adsorbed HCl on Si-terminated TaSi<sub>2</sub>(10-12) carrying 9.2 pre-adsorbed Cl per nm², in-plane cell area 1.53 nm²; rev-vdW-DF2 (remark: the surface itself rearranges; the layer has a lower arrangement that the search missed; may include a further rebuilding of the surface; the layer is metastable); Cl-H bond length within the adsorbate 1.30 Å